DFT results

SevenNet-l3i5 (machine-learned potential) predicts that iron antimonide (FeSb) (Cmcm, #63) ((001) plane strained biaxially by -2.4%) has a strain-induced change in total energy of 8.120 meV/atom and a half-trace of the in-plane stress tensor (compression negative) of -3.115 GPa. GGA-PBE predicts that CuAu-ordered In$_{0.5}$Ga$_{0.5}$Sb (-4.5% equibiaxial strain in (110), other strain components zero) has a strain-induced change in total energy of 43.60 meV/atom and a half-trace of the in-plane stress tensor (compression negative) of -5.148 GPa. PET-OMat-S (machine-learned potential) predicts that TiSiO4 (Cmmm) (+1.6% biaxial strain in the (010) plane) has a strain-induced change in total energy of 10.51 meV/atom and a half-trace of the in-plane stress tensor (compression negative) of 10.83 GPa. GGA-PBE gives anatase-type ZrO$_{2}$ (I4$_{1}$/amd, #141) ((001) plane strained biaxially by -1.5%) a strain-induced change in total energy of 5.012 meV/atom and a half-trace of the in-plane stress tensor (compression negative) of -3.666 GPa. GGA-PBEsol gives ordered PbZr$_{0.5}$Ti$_{0.5}$O$_{3}$ (Pmm2, #25) (uniaxial [100] strain of +1.5%, laterally clamped) a strain-induced change in total energy of 2.011 meV/atom and a tension-positive uniaxial stress of 3.221 GPa. GGA-PBE gives GaBP$_{2}$ (P$\bar{4}$m2, #115) ((001) plane strained biaxially by -1%) a strain-induced change in total energy of 2.444 meV/atom and a half-trace of the in-plane stress tensor (compression negative) of -2.449 GPa. SevenNet-l3i5 (machine-learned potential) gives HfZrTi2N4 (Pmmm) (+1.6% biaxial strain in the (010) plane) a strain-induced change in total energy of 8.978 meV/atom and a half-trace of the in-plane stress tensor (compression negative) of 8.013 GPa. GGA-PBEsol predicts that K$_{2}$SeBr$_{6}$ (Fm$\bar{3}$m, #225) ((001) plane strained biaxially by -0.5%) has a strain-induced change in total energy of 0.137 meV/atom and a half-trace of the in-plane stress tensor (compression negative) of -0.112 GPa. MACE-MPA-0 (machine-learned potential) gives CoPdNi intermetallic (P3m1, #156) (+3% equibiaxial strain in (11$\bar{2}$0), other strain components zero) a strain-induced change in total energy of 27.98 meV/atom and a half-trace of the in-plane stress tensor (compression negative) of 10.83 GPa. GGA-PBE predicts that mercury zinc telluride (Hg$_{2}$ZnTe$_{3}$) (Imm2, #44) (+1% [010] uniaxial strain) has a strain-induced change in total energy of 0.432 meV/atom and a tension-positive uniaxial stress of 0.425 GPa. GGA-PBEsol predicts that Co4GeSi3 (R3) (-1.5% biaxial strain in the (0001) plane) has a strain-induced change in total energy of 6.492 meV/atom and a half-trace of the in-plane stress tensor (compression negative) of -6.539 GPa. MACE-MPA-0 (machine-learned potential) predicts that Na2MnCoAs2 (P-4m2) (+1.6% biaxial strain in the (110) plane) has a strain-induced change in total energy of 1.808 meV/atom and a half-trace of the in-plane stress tensor (compression negative) of 0.910 GPa. PET-OMat-S+D3(BJ) (machine-learned potential) predicts that AuAlSe2 (Pmn21) (+2.4% uniaxial strain along [100]) has a strain-induced change in total energy of 2.988 meV/atom and a tension-positive uniaxial stress of 1.796 GPa. GGA-PBE gives SrAg$_{2}$ intermetallic (Imma, #74) ((001) plane strained biaxially by +2%) (remark: doubtful) a strain-induced change in total energy of 3.432 meV/atom. GGA-PBEsol gives ordered Hf$_{0.25}$Zr$_{0.75}$O$_{2}$ (I$\bar{4}$2m, #121) (+1% [110] uniaxial strain) a strain-induced change in total energy of 0.761 meV/atom and a tension-positive uniaxial stress of 2.301 GPa. PET-OMat-S (machine-learned potential) predicts that GeSi$_{5}$ (P3m1, #156) ((0001) plane strained biaxially by +1.5%) has a strain-induced change in total energy of 5.717 meV/atom and a half-trace of the in-plane stress tensor (compression negative) of 2.837 GPa. PET-OMAD-S (machine-learned potential) gives Sn2Si3CGe4 (Imm2) (+2% biaxial strain in the (001) plane, other dimensions held) a strain-induced change in total energy of 8.710 meV/atom and a half-trace of the in-plane stress tensor (compression negative) of 3.142 GPa. PET-OMAD-S (machine-learned potential) gives ordered Mg$_{0.4}$Zn$_{0.6}$O (Imm2, #44) ((001) plane strained biaxially by -2.25%) a strain-induced change in total energy of 4.193 meV/atom and a half-trace of the in-plane stress tensor (compression negative) of -2.558 GPa. PET-MAD-S 1.6+D3(BJ) (machine-learned potential) predicts that ScBi$_{2}$SbTe$_{6}$ (R3m, #160) ((0001) plane strained biaxially by +1.2%) has a strain-induced change in total energy of 1.863 meV/atom and a half-trace of the in-plane stress tensor (compression negative) of 0.741 GPa. GGA-PBE predicts that SiO$_{2}$ (Ima2, #46) (+4.5% [001]/[100] shear strain) has a strain-induced change in total energy of 2.237 meV/atom and a shear stress of 0.842 GPa. MACE-MPA-0 (machine-learned potential) predicts that Ba4GaTaO8 (C2/m) (+3.6% uniaxial strain along [100], other dimensions held) has a strain-induced change in total energy of 10.09 meV/atom and a tension-positive uniaxial stress of 5.029 GPa. MACE-MPA-0 (machine-learned potential) gives wurtzite AlSb (P63mc) (+1.2% biaxial strain in the (0001) plane) a strain-induced change in total energy of 2.734 meV/atom and a half-trace of the in-plane stress tensor (compression negative) of 1.199 GPa. SevenNet-0+D3(BJ) (machine-learned potential) gives Sn2S3Se (Pmc21) (+1% uniaxial strain along [010]) a strain-induced change in total energy of 0.592 meV/atom and a tension-positive uniaxial stress of 0.812 GPa. PET-OMat-S (machine-learned potential) gives LaAu intermetallic (Cmcm, #63) ((001) plane strained biaxially by -1%) a strain-induced change in total energy of 1.558 meV/atom and a half-trace of the in-plane stress tensor (compression negative) of -0.899 GPa.